Computed values

* CdI2-type zirconium diselenide: r²SCAN+D4 (remark: without LO-TO splitting) ω_max(Γ) 251 cm^-1